{"compound": "the reaction Ru(EtCp)2* → Ru(cyclo[C(CH2CH2)CHCHCHCH])(EtCp)* + H* on Al/Ru-terminated RuAl(110)", "method": "optB88-vdW//rev-vdW-DF2", "remark": "this method puts whole depositions too far uphill; an adsorbate's ring lies on the surface, and has nearly left its metal", "ΔE of reaction with adsorbates at infinite separation [eV]": -1.18}
{"compound": "bare Ru(0001)", "system": "band of the C-H stretch of CH3 bonded to N (the 4th highest in wavenumber of 4 such; one mode per cell) at the reacting site after the step Ti(NMe2)4 → Ti(NMe2)3* + NMe2*, 1.0 nm² cell", "method": "rev-vdW-DF2", "remark": "not checked against measurements; the product may have lower forms", "IR intensity per cell from the dynamic dipole normal to the surface [km/mol]": 0.5}
{"compound": "HfZrO4", "space_group": "Pc, no. 7", "system": "defect pair of substitutional tantalum on the hafnium site and a hydrogen interstitial defect (Ta(Hf)–H(i)), polar orthorhombic phase, Hf and Zr in alternate (001) planes, charge -1, spin 1/2, about C1 symmetry, nucleus: H with 1 Ta at 1.82 Å, 1 Zr at 2.02 Å and 1 Hf at 2.44 Å, part of the defect, 1.82 Å from the atom with the most spin", "method": "HSE06 hybrid DFT", "smallest-magnitude principal value of the ¹H hyperfine tensor [MHz]": -9.22, "¹H A-tensor principal component of second-largest magnitude [MHz]": -27.9, "largest-magnitude principal value of the ¹H hyperfine tensor [MHz]": -37.6}
{"compound": "gaseous BaH2", "system": "name: barium dihydride", "method": "binary-encounter-Bethe (BEB) theory on G0W0 levels//ωB97X-D3(BJ)", "remark": "not checked against measurements; too low, as an outer core shell is left out", "σ_ion (total, electron impact, 8 eV) [Å²]": 0.654, "σ_ion (total, electron impact, 10 eV) [Å²]": 2.64, "σ_ion (total, electron impact, 12 eV) [Å²]": 4.26, "σ_ion (total, electron impact, 15 eV) [Å²]": 5.96, "σ_ion (total, electron impact, 20 eV) [Å²]": 7.53, "σ_ion (total, electron impact, 30 eV) [Å²]": 8.51}
{"compound": "wurtzite ZnO", "space_group": "P63mc, no. 186", "system": "substitutional arsenic on the oxygen site (AsO), N↑ − N↓ equivalent to 2 μB at q = +1 and 1 μB at q = 0", "method": "r2SCAN meta-GGA", "remark": "from an extrapolated curve; such barriers missed their lab check, and real ones can be far lower", "classical e⁻ capture barrier (CCD curve crossing, q_initial = +1) [eV]": 0.02, "classical barrier for hole capture at charge state 0 (configuration-coordinate diagram) [eV]": 0.00}
{"compound": "zircon-type HfSiO4", "system": "substitutional zirconium on the silicon site (ZrSi)", "method": "HSE06 hybrid DFT", "remark": "this charge state isn't settled", "d_min(Zr–O), q = -2 [angstrom]": 1.91, "Zr off-site displacement, q = -2 [angstrom]": 0.38, "d_min(Zr–O), q = -4 [angstrom]": 1.97, "Zr off-site displacement, q = -4 [angstrom]": 0.32}
{"compound": "wurtzite GaN with Mg on 12.5% of the cation sites and W on 4.17% of the cation sites", "system": "stress-free, one quasi-random Ga40Mg6W2N48 cell, single domain", "method": "HSE06 hybrid DFT", "remark": "not checked against measurements", "stiffness matrix element C11 [GPa]": 323, "stiffness matrix element C12 [GPa]": 125, "stiffness matrix element C13 [GPa]": 95, "stiffness matrix element C33 [GPa]": 323, "stiffness matrix element C44 [GPa]": 89}
{"compound": "bare Cu(100)", "system": "C atom (bonded to H, O and 2 C) of intact adsorbed iPrOH, coverage 0.99 per nm²", "method": "r2SCAN ΔSCF on r2SCAN+rVV10 geometries", "C 1s BE (vs. EF, one-point calibration to experiment) [eV]": 286.88}
{"compound": "amorphous SiO2 with 4.1 OH/nm²", "system": "band of the O-H stretch of weakly hydrogen-bonded OH bonded to Hf and Si (one mode per cell) at the reacting site before the step (O)2HfCl2* + H2O → (O)2HfCl(OH)* + HCl (earlier: HfCl4 binds at O-H and loses Cl as HCl, then the grafted group loses Cl as HCl to another O-H), in-plane cell area of 1.5 nm²", "method": "rev-vdW-DF2", "remark": "not checked against measurements; one small patch, and a learned potential made the glass", "IR intensity per cell from the dynamic dipole normal to the surface [km/mol]": 30}
{"compound": "(111)-oriented aluminum with 1.2 × 10¹⁴ hydrogen atoms/cm² added to its bare surface", "system": "recoil ejection of AlH from the surface, kick along the outward normal to the group AlH as a whole, which has 9 Al-Al and 2 H-Al bonds to the surface and whose Al lies 0.86 Å below the highest atom, 0.83 nm² cell at 0 K, one trajectory after a recoil of 4.734 eV, the departing fragment being the kicked atoms with any ligands that hung on them, less any that have broken away", "method": "r2SCAN molecular dynamics", "restoring force acting on the outgoing fragment, t = 80.79 fs [eV/Å]": 1.57, "restoring force acting on the outgoing fragment, t = 99.16 fs [eV/Å]": 0.49, "restoring force acting on the outgoing fragment, t = 122.45 fs [eV/Å]": 0.27}
{"compound": "3C-SiC", "space_group": "F-43m", "system": "Rh on Si's site, 3C polytype, charge 0, spin 1/2, about C3v symmetry, nucleus: Si with 4 C at 1.86 to 1.89 Å, 3.12 Å from the atom with the most spin, mean of 3 alike", "method": "DD-PBE0 on HSE06 geometries", "remark": "the isotropic part lacks core polarization", "A_iso(²⁹Si) [MHz]": -11.7, "anisotropic ²⁹Si hyperfine constant b (A∥ = a + 2b) [MHz]": -1.16}
{"compound": "monoclinic ZrO2", "space_group": "P21/c", "system": "Cl on O's site next to Si on Zr's site, charge 0, spin 1/2, on the O site with 3 Zr at a mean 2.09 Å, about C1 symmetry, nucleus: Zr with 7 O at 2.05 to 2.31 Å, 3.3 Å from the atom with the most spin", "method": "PBEsol on HSE06 geometries", "remark": "not checked against measurements; this charge is never the stable one", "quadrupole interaction constant eQV_zz/h for zirconium-91 [MHz]": -21.7}
{"compound": "α-GaN", "system": "substitutional niobium on the gallium site (NbGa), charge +1, spin 1/2, about C1 symmetry, nucleus: Nb with 4 N at 1.98 to 2.05 Å, part of the defect and with the most spin", "method": "HSE06 hybrid DFT", "remark": "transition-metal guests' couplings missed their lab check; much of the isotropic part may be the PAW potential's error; the PAW potential put a test molecule's isotropic part far off; the orbital term is left out, and may be large", "smallest-magnitude principal value of the ⁹³Nb hyperfine tensor [MHz]": -67.3, "intermediate-magnitude principal value of the ⁹³Nb hyperfine tensor [MHz]": -116, "⁹³Nb principal hyperfine coupling constant of largest magnitude [MHz]": -367, "core spin-polarization correction to the Fermi-contact hyperfine parameter a_iso of ⁹³Nb [MHz]": -43.5}
{"compound": "reconstructed adsorbate-free β-Si3N4(0001)", "system": "one impact of a neutral 50 eV Ar atom, incident at 75° from the normal, on a line that passes 0.98 Å from N at the top and 1.38 Å from Si 0.6 Å below the top, slab at 0 K, at the moment of the greatest force on the projectile", "method": "RPBE on r2SCAN geometries", "remark": "not checked against measurements; one trajectory, not a mean", "potential energy relative to the slab at rest and the projectile at infinity [eV]": 8.93}
{"compound": "Ni(dmap)2 adsorbed on Ni/Si-terminated NiSi(010) (axes b < a < c)", "system": "dmap: 1-dimethylamino-2-propoxide", "method": "detailed balance with unit sticking on r2SCAN+rVV10//rev-vdW-DF2", "remark": "the same calculation in rev-vdW-DF2 missed its lab check on binding energies; some starts fell apart, so it may be short-lived", "common logarithm of the desorption rate coefficient k_des in s⁻¹ at 200 °C": -24.5, "common logarithm of the desorption rate coefficient k_des in s⁻¹ at 300 °C": -17.1, "common logarithm of the desorption rate coefficient k_des in s⁻¹ at 400 °C": -12.0}
{"compound": "aqueous conversion of [Mn(NO3)2(H2O)4] (pentagonal bipyramidal, sextet, ligand bound by 3 O) to [Mn(NO3)2(H2O)2] (octahedral, sextet, ligand bound by 4 O)", "system": "balanced by liquid water; ligand, in any protonation state: nitrate", "method": "PBE0-D3(BJ)/SMD//B3LYP-D4 with no outer waters", "remark": "not checked against measurements", "standard-state Gibbs free energy change (25 °C) [kJ/mol]": 4.2}